Relaxed structures from a DFT study of interstitial H in amorphous In-Ge oxide (In:Ge = 5:1)

They can include metastable forms and reference structures, such as a clean host or a free molecule. Learned potentials proposed many of the starting structures, and made any amorphous part.

A periodic cell (Ge10HIn50O95, charge +1), relaxed in HSE06:
156
Lattice="12.7206 0 0 0 12.7206 0 0 0 12.7206" pbc="T T T"
In 4.936 3.229 0.055
O 3.983 5.442 0.064
O 8.153 6.974 0.272
O 9.674 4.536 0.406
In 6.036 6.336 0.383
O 6.668 4.357 0.615
O 4.757 11.657 0.669
Ge 9.96 12.111 0.748
O 11.734 6.884 0.835
O 0.701 9.65 0.844
Ge 10.055 2.769 0.926
O 5.826 8.33 0.946
In 0.387 11.886 0.865
In 6.814 12.412 0.915
In 7.98 9.014 1.138
In 11.348 8.973 1.097
O 0.534 1.224 1.251
O 10.395 0.943 1.466
O 8.422 2.413 1.5
In 9.744 6.204 1.619
O 11.185 11.076 1.723
O 1.36 4.074 1.807
O 8.622 11.368 1.823
In 3.026 5.401 1.882
O 3.156 0.635 2.025
O 4.127 3.485 2.025
Ge 7.559 3.819 2.019
O 11.222 3.276 2.151
O 9.513 8.175 2.367
O 5.441 6.132 2.549
O 2.834 7.353 2.626
O 3.774 9.869 2.586
In 11.917 1.405 2.821
In 4.964 8.163 2.849
In 1.747 9.279 2.761
O 8.468 5.032 2.895
In 4.265 11.842 2.872
In 2.644 2.429 3.027
O 0.868 11.44 3.014
O 6.26 12.484 3.014
O 12.244 8.767 3.122
O 6.487 3.119 3.221
In 12.582 4.439 3.298
O 7.121 9.134 3.322
O 10.847 6.142 3.53
In 5.126 4.529 3.834
In 7.93 11.028 3.763
In 11.558 10.864 3.879
O 0.703 2.382 3.967
O 3.089 4.816 4.022
O 0.596 6.191 4.191
Ge 11.989 7.344 4.17
O 11.278 0.221 4.346
In 7.025 1.485 4.412
In 8.687 8.062 4.351
O 9.779 9.964 4.606
In 2.57 6.732 4.731
In 1.498 12.559 4.69
O 3.055 1.392 4.819
O 8.819 2.619 4.787
In 9.532 4.572 4.814
O 1.757 8.647 4.801
O 3.257 11.434 4.831
O 11.479 3.888 4.979
O 4.748 7.686 4.987
O 8.101 12.566 4.987
H 4.693 8.593 5.323
O 8.713 6.377 5.586
O 0.105 11.079 5.643
In 9.732 0.926 5.705
O 11.638 8.046 5.729
O 5.519 10.392 5.658
O 5.653 2.056 5.824
O 5.68 4.866 5.846
In 12.692 2.503 5.987
O 8.052 9.026 6.316
Ge 3.992 10.992 6.318
In 0.649 9.207 6.412
O 1.089 0.743 6.534
O 3.053 6.226 6.719
In 10.118 9.591 6.843
In 3.256 1.505 6.885
Ge 5.807 3.408 6.891
In 5.08 6.627 6.891
Ge 6.63 9.793 6.916
O 10.09 11.702 6.973
O 11.217 1.543 7.066
O 2.943 9.795 7.122
O 8.296 1.32 7.256
In 12.113 12.282 7.307
O 0.41 3.99 7.402
O 9.988 4.608 7.407
O 4.177 12.292 7.48
O 5.521 8.648 7.614
O 4.286 3.191 7.756
In 8.693 6.414 7.767
O 11.971 9.838 7.925
O 7.104 3.772 7.989
O 6.88 11.077 8.028
Ge 11.614 4.508 8.152
In 1.709 5.704 8.159
O 1.277 7.985 8.158
O 9.987 7.955 8.218
O 6.592 6.394 8.309
In 9.032 2.799 8.431
In 8.599 12.365 8.395
O 12.365 6.014 8.629
Ge 2.675 8.972 8.698
O 2.37 1.667 8.781
In 11.897 7.988 9.108
O 3.728 7.704 9.275
In 5.189 11.932 9.377
O 12.452 12.379 9.398
O 11.044 3.481 9.469
O 9.435 10.859 9.627
O 9.554 1.079 9.704
In 5.888 8.113 9.656
O 2.667 4.997 9.814
O 2.197 10.207 9.789
In 3.456 3.03 9.864
In 6.703 4.835 9.911
O 8.679 5.833 9.949
In 1.718 0.151 10.114
O 7.042 12.615 10.055
O 7.757 8.686 10.251
O 8.191 3.335 10.408
O 5.434 10.115 10.387
In 11.288 10.885 10.393
O 3.811 0.17 10.542
In 11.403 1.361 10.521
O 5.263 3.539 10.694
O 12.287 9.175 10.794
In 7.771 10.684 10.834
O 5.653 6.481 10.979
O 11.031 6.536 10.958
O 0.583 1.708 11.055
In 9.991 4.456 11.068
In 3.321 6.535 11.146
In 7.85 1.478 11.232
In 9.14 7.558 11.192
O 1.176 7.049 11.546
In 1.529 9.369 11.655
O 10.314 2.43 11.955
O 12.504 4.51 12.016
O 3.371 8.52 12.043
O 3.027 2.435 12.115
Ge 12.434 6.238 12.051
O 1.787 11.786 12.052
O 11.286 12.088 12.122
O 8.614 12.551 12.33
O 9.752 9.241 12.448
In 4.907 9.809 12.452
In 3.463 0.368 12.63
O 6.17 1.417 12.609
In 0.967 2.908 12.712
O 6.967 10.441 12.698

A periodic cell (Ge10HIn50O95, charge +1), relaxed in r2SCAN:
156
Lattice="12.7206 0 0 0 12.7206 0 0 0 12.7206" pbc="T T T"
In 4.905 3.276 0.03
O 3.978 5.436 0.023
O 8.144 7.01 0.252
O 9.652 4.544 0.41
In 6.034 6.365 0.364
O 6.677 4.358 0.563
O 11.737 6.887 0.843
O 0.675 9.639 0.822
O 4.701 11.57 0.822
Ge 9.945 12.121 0.757
Ge 10.021 2.773 0.942
In 0.405 11.908 0.857
In 6.797 12.393 0.947
O 5.802 8.372 1.012
In 7.97 9.05 1.132
In 11.31 8.984 1.058
O 0.478 1.246 1.223
O 10.337 0.945 1.523
O 8.356 2.413 1.456
In 9.726 6.209 1.618
O 11.178 11.085 1.722
O 1.343 4.096 1.763
O 8.596 11.324 1.836
In 3.032 5.429 1.852
O 3.108 0.708 1.966
O 4.141 3.519 1.996
Ge 7.509 3.832 2.017
O 11.163 3.301 2.197
O 9.524 8.203 2.336
O 5.46 6.082 2.457
O 2.855 7.399 2.551
In 1.638 9.169 2.683
In 11.905 1.43 2.825
O 8.444 5.04 2.893
In 2.662 2.508 3.036
In 5.114 8.1 2.99
O 3.811 9.9 2.95
O 0.904 11.396 2.978
In 4.249 12.058 2.964
O 12.197 8.766 3.117
O 6.273 12.545 3.055
O 6.458 3.139 3.252
In 12.601 4.453 3.287
O 7.139 9.111 3.354
O 10.809 6.16 3.56
In 7.913 11.023 3.812
In 5.12 4.609 3.873
H 3.581 9.946 3.904
In 11.552 10.852 3.876
O 0.732 2.377 3.966
O 3.04 4.766 3.995
O 0.626 6.228 4.139
Ge 11.985 7.34 4.186
O 11.335 0.219 4.363
In 8.738 8.047 4.357
In 7.035 1.512 4.452
O 9.773 9.964 4.625
O 3.151 1.292 4.721
O 8.86 2.61 4.749
In 2.641 6.757 4.728
In 1.476 12.547 4.658
In 9.549 4.572 4.819
O 1.766 8.68 4.752
O 4.706 7.399 4.883
O 3.246 11.391 4.87
O 11.518 3.908 4.993
O 8.119 12.574 5.02
O 8.706 6.368 5.59
O 5.606 10.494 5.616
O 0.113 11.071 5.63
In 9.771 0.932 5.709
O 11.645 8.039 5.752
O 5.644 1.985 5.911
O 5.731 4.822 5.862
In 0.006 2.502 5.993
O 8.066 8.982 6.346
Ge 4.041 10.925 6.333
In 0.672 9.201 6.407
O 1.145 0.743 6.506
O 3.051 6.214 6.733
In 3.313 1.465 6.838
In 5.106 6.696 6.778
Ge 5.799 3.395 6.928
In 10.114 9.605 6.891
Ge 6.647 9.806 6.892
O 10.105 11.722 6.959
O 11.257 1.538 7.088
O 2.921 9.763 7.093
O 8.309 1.359 7.237
In 12.147 12.266 7.317
O 0.432 3.968 7.424
O 9.99 4.605 7.378
O 4.181 12.248 7.482
O 5.466 8.732 7.591
O 4.249 3.204 7.753
In 8.685 6.431 7.761
O 11.989 9.862 7.94
O 7.097 3.766 8.034
O 6.918 11.073 8.036
Ge 11.616 4.501 8.137
In 1.721 5.679 8.158
O 1.267 7.988 8.176
O 6.576 6.434 8.274
O 9.997 7.962 8.258
In 8.606 12.393 8.379
In 9.034 2.816 8.462
O 12.366 6.003 8.629
O 2.393 1.602 8.745
Ge 2.674 8.979 8.692
In 11.92 7.981 9.131
O 3.717 7.714 9.294
In 5.203 11.928 9.347
O 12.456 12.368 9.41
O 11.037 3.469 9.458
In 5.876 8.117 9.608
O 9.44 10.848 9.579
O 9.537 1.08 9.724
O 2.642 4.966 9.841
O 2.213 10.258 9.755
In 3.441 2.998 9.853
In 6.699 4.851 9.916
O 8.687 5.828 9.929
O 7.042 12.636 10.05
In 1.745 0.111 10.107
O 7.745 8.696 10.212
O 5.421 10.116 10.369
In 11.274 10.879 10.401
O 3.847 0.168 10.546
In 11.407 1.344 10.525
O 8.196 3.351 10.461
O 5.282 3.502 10.667
O 12.298 9.184 10.825
In 7.778 10.692 10.803
O 11.037 6.576 10.946
O 0.606 1.704 11.021
O 5.653 6.5 10.968
In 10.032 4.458 11.081
In 3.301 6.54 11.127
In 9.135 7.572 11.152
In 7.786 1.498 11.256
O 1.175 7.063 11.529
In 1.547 9.425 11.634
O 10.362 2.432 11.983
O 12.453 4.517 11.982
Ge 12.436 6.254 12.046
O 3.017 2.445 12.078
O 3.356 8.526 12.076
O 1.825 11.757 12.056
O 11.271 12.118 12.122
O 9.729 9.301 12.392
In 4.915 9.803 12.426
O 8.585 12.577 12.354
In 3.579 0.387 12.617
O 6.024 1.341 12.613
In 0.961 2.915 12.677
O 6.945 10.463 12.663

A periodic cell (Ge10HIn50O95, charge +1), relaxed in HSE06:
156
Lattice="12.7206 0 0 0 12.7206 0 0 0 12.7206" pbc="T T T"
In 4.908 3.256 0.034
O 3.968 5.454 0.027
O 8.131 7.004 0.261
O 9.666 4.548 0.412
In 6.023 6.362 0.359
O 6.667 4.36 0.568
O 11.725 6.897 0.828
O 0.67 9.633 0.822
O 4.697 11.564 0.792
Ge 9.942 12.131 0.769
Ge 10.032 2.78 0.947
In 0.386 11.896 0.874
In 6.795 12.386 0.919
O 5.799 8.372 1.01
In 7.974 9.041 1.126
In 11.305 8.981 1.082
O 0.494 1.229 1.239
O 10.351 0.952 1.522
O 8.381 2.437 1.488
In 9.731 6.213 1.614
O 11.179 11.085 1.734
O 1.359 4.08 1.789
O 8.606 11.31 1.817
In 3.033 5.416 1.854
O 3.141 0.703 1.997
O 4.136 3.511 1.99
Ge 7.517 3.85 2.01
O 11.191 3.296 2.182
O 9.51 8.187 2.35
O 5.478 6.087 2.455
O 2.857 7.391 2.546
In 1.637 9.153 2.678
In 11.917 1.433 2.825
O 8.455 5.049 2.886
In 4.278 12.026 2.935
In 5.111 8.092 2.982
O 3.806 9.894 2.958
O 0.905 11.399 2.992
O 6.284 12.529 3.019
In 2.673 2.506 3.059
O 12.209 8.757 3.112
O 6.469 3.163 3.246
In 12.607 4.449 3.294
O 7.144 9.129 3.351
O 10.843 6.144 3.532
In 7.937 11.033 3.784
In 5.134 4.623 3.868
H 3.574 9.953 3.906
In 11.567 10.871 3.877
O 0.726 2.393 3.974
O 3.069 4.78 3.985
O 0.64 6.224 4.134
Ge 11.997 7.329 4.17
O 11.331 0.228 4.353
In 7.061 1.537 4.427
In 8.726 8.065 4.357
O 9.793 9.97 4.611
In 2.651 6.758 4.721
O 1.781 8.68 4.746
In 1.493 12.547 4.673
O 3.106 1.33 4.771
O 8.865 2.634 4.78
In 9.557 4.586 4.801
O 4.713 7.389 4.873
O 3.278 11.419 4.868
O 8.15 12.604 4.95
O 11.515 3.92 4.992
O 8.734 6.383 5.581
O 0.121 11.082 5.63
In 9.771 0.937 5.71
O 11.663 8.035 5.725
O 5.608 10.508 5.654
O 5.683 1.989 5.878
O 5.711 4.812 5.865
In 12.713 2.51 5.992
O 8.072 9.017 6.322
Ge 4.047 10.953 6.343
In 0.674 9.203 6.38
O 1.127 0.745 6.518
O 3.05 6.214 6.727
In 5.105 6.687 6.767
In 3.267 1.46 6.873
Ge 5.792 3.376 6.91
In 10.123 9.606 6.856
Ge 6.653 9.806 6.904
O 10.102 11.713 6.973
O 11.261 1.525 7.069
O 2.943 9.79 7.11
O 8.331 1.34 7.249
In 12.139 12.266 7.319
O 0.405 3.977 7.429
O 9.982 4.612 7.413
O 4.188 12.265 7.497
O 5.5 8.701 7.588
O 4.253 3.16 7.742
In 8.689 6.431 7.761
O 11.99 9.85 7.893
O 7.07 3.738 8.036
In 1.71 5.694 8.143
O 1.273 7.997 8.142
O 6.928 11.058 8.057
Ge 11.606 4.514 8.161
O 9.999 7.963 8.219
O 6.582 6.412 8.256
In 8.615 12.387 8.393
In 9.012 2.817 8.459
O 12.365 6.019 8.629
Ge 2.668 8.979 8.687
O 2.393 1.612 8.791
In 11.915 8.004 9.087
O 3.715 7.727 9.296
In 5.193 11.932 9.368
O 12.441 12.37 9.415
O 11.029 3.484 9.476
In 5.881 8.095 9.599
O 9.431 10.868 9.622
O 9.538 1.091 9.724
O 2.645 4.993 9.816
O 2.188 10.225 9.769
In 3.433 3.032 9.851
In 6.686 4.844 9.903
O 8.665 5.824 9.935
In 1.718 0.133 10.139
O 7.035 12.626 10.053
O 7.75 8.664 10.211
O 8.175 3.337 10.449
O 5.439 10.105 10.365
In 11.263 10.895 10.426
In 11.394 1.374 10.523
O 3.816 0.108 10.572
O 5.254 3.53 10.675
O 12.278 9.187 10.78
In 7.735 10.659 10.769
O 0.578 1.702 11.05
O 5.65 6.496 10.962
O 11.013 6.529 10.96
In 9.984 4.454 11.081
In 3.291 6.55 11.13
In 7.794 1.483 11.249
In 9.13 7.554 11.173
O 1.158 7.07 11.527
In 1.52 9.396 11.631
O 10.347 2.443 11.986
O 12.511 4.52 12.015
Ge 12.426 6.246 12.044
O 3.017 2.425 12.085
O 3.348 8.538 12.064
O 1.79 11.768 12.073
O 11.256 12.101 12.145
O 9.735 9.255 12.419
In 4.918 9.792 12.416
O 8.583 12.604 12.381
In 3.529 0.366 12.633
O 6.056 1.354 12.605
In 0.97 2.905 12.703
O 6.954 10.454 12.651

A periodic cell (Ge10HIn50O95, charge +1), relaxed in r2SCAN:
156
Lattice="12.7206 0 0 0 12.7206 0 0 0 12.7206" pbc="T T T"
In 0.961 2.87 0.023
O 8.153 6.996 0.223
In 6.045 6.369 0.327
O 9.644 4.505 0.417
O 6.715 4.363 0.576
O 4.698 11.699 0.722
Ge 9.95 12.053 0.692
Ge 9.957 2.739 0.947
O 11.755 6.822 0.869
O 0.715 9.613 0.886
In 0.364 11.807 0.862
In 6.809 12.417 0.911
O 5.829 8.365 0.99
In 11.336 8.922 1.041
O 0.47 1.136 1.2
In 7.959 9.035 1.153
O 10.307 0.889 1.46
In 9.677 6.197 1.606
O 8.364 2.423 1.667
O 11.166 11.033 1.657
O 4.174 3.484 1.849
O 1.392 4.109 1.77
In 3.148 5.433 1.825
O 8.589 11.351 1.788
O 11.256 3.218 2.047
Ge 7.452 3.856 2.083
O 3.003 0.578 2.29
O 9.53 8.175 2.348
O 5.392 6.136 2.379
O 2.794 7.343 2.634
O 3.775 9.834 2.642
In 11.869 1.365 2.793
In 1.731 9.231 2.818
O 8.395 5.086 2.922
In 4.316 11.787 2.926
In 5.045 8.181 2.981
O 6.265 12.534 3.016
In 2.847 2.683 3.133
O 12.212 8.726 3.117
O 0.791 11.393 3.091
In 12.56 4.466 3.161
O 6.363 3.266 3.344
O 7.126 9.128 3.38
O 10.868 6.054 3.47
In 11.495 10.831 3.848
In 7.923 11.074 3.77
O 0.81 2.227 3.878
O 3.16 4.733 3.969
In 5.254 4.936 4.037
Ge 12.002 7.276 4.143
In 1.731 0.211 4.246
O 0.614 6.121 4.203
O 11.275 0.188 4.362
In 6.976 1.555 4.428
In 8.811 8.145 4.433
O 9.702 10.065 4.506
In 2.607 6.709 4.727
O 8.806 2.66 4.757
O 11.511 3.754 4.824
In 9.572 4.589 4.809
O 4.79 7.151 4.831
O 3.135 11.451 4.844
O 3.265 1.581 4.866
O 1.617 8.579 4.88
O 8.07 12.623 5.01
H 0.91 10.972 5.405
O 8.718 6.389 5.592
O 5.494 10.472 5.582
In 9.734 0.976 5.667
O 11.472 7.864 5.7
O 0.017 10.826 5.754
In 0.049 2.474 5.894
O 5.731 1.917 6.032
O 5.741 4.816 6.02
O 1.113 0.622 6.29
Ge 3.916 10.921 6.292
O 8.084 9.067 6.412
In 0.421 8.876 6.54
O 3.025 6.19 6.731
Ge 6.579 9.841 6.848
In 3.333 1.444 6.906
In 5.062 6.701 6.859
O 11.251 1.61 7.026
Ge 5.845 3.344 7.002
O 10.142 11.727 6.985
O 2.856 9.732 7.089
O 8.323 1.384 7.231
O 10.026 4.573 7.332
In 12.149 12.392 7.25
O 0.435 3.927 7.355
In 9.874 9.683 7.48
O 4.116 12.2 7.501
O 5.452 8.732 7.576
In 8.665 6.349 7.756
O 4.313 3.132 7.859
O 7.17 3.806 8.043
O 6.877 11.102 7.992
Ge 11.633 4.424 8.118
O 11.901 9.679 8.134
In 1.726 5.604 8.163
O 6.58 6.461 8.306
O 1.25 7.907 8.272
In 8.551 12.423 8.353
In 9.074 2.812 8.455
O 9.928 7.838 8.502
O 12.373 5.925 8.623
O 2.291 1.601 8.719
Ge 2.648 8.971 8.691
O 3.718 7.702 9.259
In 11.918 7.823 9.336
O 12.478 12.356 9.339
In 5.174 11.927 9.38
O 11.034 3.442 9.466
O 9.46 10.765 9.466
In 5.863 8.161 9.62
O 9.579 1.028 9.689
O 2.645 4.904 9.842
O 2.15 10.218 9.782
In 3.427 2.917 9.883
In 6.691 4.846 9.917
O 8.67 5.802 9.958
O 7.057 12.613 10.031
In 1.738 0.072 10.091
O 7.723 8.756 10.229
In 11.351 10.827 10.29
O 8.197 3.335 10.414
O 5.349 10.122 10.393
O 3.821 0.232 10.563
In 11.398 1.274 10.611
O 5.273 3.483 10.646
O 5.665 6.504 10.938
In 7.827 10.724 10.859
O 11.041 6.518 10.993
O 12.268 9.144 10.965
O 0.599 1.665 11.056
In 9.99 4.432 11.082
In 3.314 6.51 11.088
In 9.112 7.574 11.109
In 7.907 1.474 11.225
O 1.153 6.99 11.498
In 1.548 9.355 11.687
O 10.161 2.343 11.965
O 12.434 4.432 12.008
O 11.293 12.074 12.036
O 3.01 2.387 12.127
Ge 12.446 6.166 12.089
O 3.37 8.48 12.055
O 1.804 11.728 12.064
O 8.641 12.44 12.223
O 9.706 9.278 12.4
In 4.879 9.814 12.481
O 6.25 1.414 12.596
In 3.373 0.375 12.709
In 4.987 3.222 12.699
O 4.007 5.426 12.686
O 6.909 10.469 12.688

A periodic cell (Ge10HIn50O95, charge +1), relaxed in HSE06:
156
Lattice="12.7206 0 0 0 12.7206 0 0 0 12.7206" pbc="T T T"
In 0.976 2.858 0.037
O 8.137 6.989 0.235
In 6.028 6.369 0.326
O 9.666 4.513 0.413
O 6.699 4.367 0.578
O 4.685 11.678 0.711
Ge 9.944 12.062 0.688
O 11.742 6.838 0.844
O 0.717 9.617 0.885
In 0.365 11.799 0.879
In 6.801 12.398 0.897
Ge 9.96 2.748 0.952
O 5.823 8.364 0.992
In 11.334 8.924 1.056
O 0.468 1.122 1.202
In 7.959 9.021 1.157
O 10.306 0.897 1.448
In 9.681 6.202 1.599
O 11.17 11.042 1.647
O 8.373 2.452 1.674
O 4.153 3.468 1.831
O 1.403 4.085 1.794
In 3.152 5.422 1.831
O 8.594 11.355 1.768
O 11.259 3.208 2.051
Ge 7.455 3.878 2.075
O 3.013 0.573 2.319
O 5.399 6.137 2.384
O 9.522 8.159 2.357
O 2.799 7.335 2.636
O 3.769 9.827 2.688
In 11.87 1.358 2.784
In 1.733 9.218 2.824
O 8.406 5.094 2.91
In 4.319 11.777 2.918
In 5.043 8.176 2.978
O 6.263 12.511 2.987
In 2.849 2.685 3.146
O 12.223 8.72 3.104
O 0.791 11.395 3.116
In 12.563 4.456 3.158
O 6.369 3.291 3.333
O 10.896 6.04 3.436
O 7.135 9.14 3.376
In 7.934 11.088 3.742
In 11.496 10.85 3.844
O 0.798 2.206 3.883
O 3.182 4.737 3.958
In 5.26 4.951 4.043
Ge 12.016 7.264 4.112
O 0.629 6.119 4.171
In 1.744 0.218 4.262
O 11.259 0.197 4.346
In 7.003 1.59 4.405
In 8.819 8.17 4.435
O 9.703 10.081 4.454
In 2.611 6.709 4.723
O 8.816 2.691 4.776
O 11.524 3.781 4.83
In 9.586 4.608 4.791
O 4.79 7.149 4.83
O 3.221 1.632 4.908
O 1.611 8.57 4.886
O 3.178 11.499 4.862
O 8.097 12.663 4.937
H 0.882 10.978 5.417
O 8.743 6.404 5.584
O 5.51 10.482 5.618
In 9.732 0.991 5.66
O 11.477 7.843 5.66
O 12.717 10.825 5.767
In 0.041 2.478 5.889
O 5.763 1.936 5.992
O 5.732 4.816 6.022
O 1.099 0.621 6.301
Ge 3.938 10.946 6.307
O 8.11 9.101 6.407
In 0.386 8.863 6.521
O 3.03 6.177 6.722
In 3.305 1.441 6.931
In 5.063 6.697 6.854
Ge 6.598 9.84 6.86
O 11.252 1.603 7
Ge 5.846 3.337 6.987
O 10.138 11.716 7.014
O 2.905 9.752 7.106
O 8.347 1.374 7.239
In 12.135 12.401 7.254
O 0.413 3.925 7.361
O 10.018 4.578 7.355
In 9.854 9.688 7.539
O 4.141 12.223 7.511
O 5.501 8.702 7.574
In 8.667 6.343 7.751
O 4.329 3.096 7.851
O 7.152 3.784 8.05
O 6.898 11.09 8.008
Ge 11.622 4.431 8.132
In 1.716 5.618 8.145
O 11.883 9.64 8.125
O 1.256 7.909 8.23
O 6.588 6.439 8.296
In 8.559 12.425 8.366
In 9.061 2.813 8.46
O 9.916 7.822 8.501
O 12.375 5.933 8.609
Ge 2.643 8.964 8.68
O 2.305 1.621 8.755
O 3.724 7.712 9.255
In 11.904 7.816 9.331
O 12.479 12.351 9.337
In 5.171 11.919 9.393
O 11.016 3.459 9.475
O 9.465 10.769 9.494
In 5.877 8.145 9.616
O 9.578 1.034 9.694
O 2.653 4.936 9.813
O 2.132 10.178 9.789
In 3.428 2.965 9.87
In 6.685 4.84 9.911
O 8.653 5.795 9.979
O 7.054 12.603 10.032
In 1.716 0.113 10.117
O 7.731 8.742 10.241
In 11.362 10.832 10.293
O 8.178 3.317 10.409
O 5.38 10.112 10.39
O 3.796 0.166 10.572
In 11.373 1.262 10.647
O 5.252 3.508 10.662
O 5.665 6.503 10.935
O 12.26 9.143 10.942
In 7.806 10.711 10.85
O 11.038 6.497 10.985
O 0.565 1.671 11.072
In 9.952 4.426 11.079
In 3.309 6.526 11.087
In 9.104 7.557 11.133
In 7.904 1.459 11.223
O 1.145 6.997 11.494
In 1.534 9.34 11.684
O 10.145 2.354 11.971
O 12.488 4.44 12.038
O 3.366 8.496 12.044
O 11.274 12.073 12.029
O 3.011 2.356 12.119
Ge 12.443 6.166 12.083
O 1.776 11.744 12.071
O 8.633 12.438 12.222
O 9.708 9.236 12.427
In 4.888 9.801 12.465
O 6.26 1.405 12.595
In 3.364 0.349 12.701
In 4.988 3.201 12.704
O 3.992 5.455 12.691
O 6.915 10.455 12.687

A periodic cell (Ge10HIn50O95, charge -1), relaxed in r2SCAN:
156
Lattice="12.7206 0 0 0 12.7206 0 0 0 12.7206" pbc="T T T"
O 4.009 5.425 0.039
In 4.926 3.288 0.062
O 8.185 7.065 0.19
In 6.055 6.396 0.331
O 9.656 4.581 0.413
O 6.693 4.42 0.557
O 4.762 11.636 0.703
Ge 9.915 12.155 0.824
Ge 10.046 2.809 0.946
O 11.794 6.866 0.932
O 5.829 8.367 0.919
O 0.698 9.663 0.91
In 0.422 11.922 0.947
In 6.797 12.411 0.937
In 11.361 9.018 1.095
In 7.996 9.096 1.086
O 0.559 1.271 1.309
O 8.4 2.482 1.509
O 10.361 0.99 1.556
In 9.745 6.294 1.581
O 1.377 4.13 1.739
O 11.188 11.146 1.786
O 8.586 11.264 1.819
In 3.057 5.448 1.865
O 3.178 0.645 2.02
O 4.128 3.492 2.045
Ge 7.577 3.937 1.993
O 11.221 3.344 2.163
O 9.616 8.322 2.188
O 5.367 6.119 2.527
O 2.799 7.374 2.629
O 3.801 9.866 2.62
In 1.755 9.306 2.827
In 11.92 1.459 2.854
O 8.474 5.158 2.875
In 5.044 8.187 2.872
In 2.637 2.413 3.028
O 0.911 11.422 3.049
In 4.253 11.857 2.955
O 6.244 12.52 3.021
O 6.524 3.207 3.19
O 7.194 8.925 3.24
O 12.216 8.862 3.213
In 12.67 4.439 3.283
In 5.076 4.5 3.848
O 10.542 6.5 3.778
In 11.492 10.898 3.945
In 7.826 10.958 3.862
O 0.714 2.502 3.967
O 3.008 4.795 4.02
O 0.492 6.256 4.118
In 7.125 1.538 4.303
Ge 11.945 7.461 4.277
In 8.801 7.975 4.325
O 8.506 0.049 4.429
O 11.481 0.299 4.457
In 2.513 6.719 4.716
O 9.73 9.916 4.675
O 2.997 1.374 4.834
In 1.505 12.47 4.78
O 8.85 2.734 4.853
In 9.538 4.658 4.914
O 1.723 8.632 4.854
O 3.334 11.423 4.896
O 11.506 3.991 4.966
O 4.649 7.712 4.972
H 4.425 8.582 5.348
O 6.35 10.605 5.338
In 9.781 0.987 5.703
O 5.693 2.097 5.682
O 8.541 6.34 5.659
O 0.057 11.063 5.687
O 5.621 4.861 5.849
O 11.666 8.065 5.898
In 12.668 2.505 5.978
Ge 4.121 10.881 6.399
In 0.678 9.244 6.514
O 1.032 0.737 6.584
O 8.194 8.787 6.598
O 3.01 6.239 6.716
In 5.061 6.641 6.848
Ge 6.764 9.799 6.823
In 3.173 1.471 6.921
Ge 5.814 3.367 6.853
O 10.072 11.723 6.941
In 10.142 9.578 6.986
O 11.183 1.613 7.144
O 8.246 1.301 7.184
O 2.67 9.921 7.234
O 0.415 3.988 7.395
O 9.993 4.635 7.39
O 5.525 8.691 7.446
In 12.087 12.263 7.406
O 4.133 12.364 7.494
O 4.314 3.101 7.756
In 8.65 6.553 7.779
O 7.102 3.76 7.965
O 11.981 9.882 8.032
O 6.943 10.991 8.096
Ge 11.605 4.487 8.158
In 1.698 5.687 8.184
O 6.53 6.405 8.317
O 1.245 7.947 8.309
In 9.031 2.798 8.39
In 8.58 12.384 8.373
O 10.03 7.961 8.48
O 12.363 5.963 8.711
O 2.26 1.686 8.817
Ge 2.607 9.035 8.771
In 11.973 7.963 9.227
O 3.716 7.759 9.252
In 5.123 11.983 9.315
O 11.022 3.455 9.471
O 12.372 12.325 9.509
In 5.829 8.143 9.556
O 9.41 10.873 9.603
O 9.488 1.094 9.703
O 2.707 4.97 9.812
In 3.464 2.964 9.887
In 6.694 4.851 9.888
O 8.675 5.851 9.927
O 2.215 10.277 9.904
O 6.975 12.675 10.031
In 1.676 0.11 10.157
O 7.692 8.673 10.177
O 5.372 10.152 10.334
O 8.185 3.364 10.41
O 3.793 0.255 10.547
In 11.349 1.291 10.573
In 11.153 10.777 10.607
O 5.291 3.511 10.683
In 7.639 10.68 10.669
O 5.624 6.514 10.944
O 12.364 9.172 10.894
O 11.051 6.555 11.029
O 0.545 1.674 11.102
In 10.003 4.476 11.064
In 3.332 6.529 11.122
In 9.179 7.63 11.068
In 7.764 1.523 11.237
O 1.202 7.016 11.604
In 1.567 9.409 11.746
O 10.315 2.453 11.98
O 12.452 4.491 12.006
O 3.019 2.48 12.122
Ge 12.453 6.222 12.117
O 3.389 8.492 12.063
O 1.821 11.795 12.132
O 9.889 9.365 12.247
O 11.237 12.163 12.188
In 4.904 9.828 12.424
O 8.573 12.686 12.426
In 3.543 0.414 12.644
O 6.06 1.42 12.627
O 6.973 10.473 12.593
In 0.961 2.921 12.701
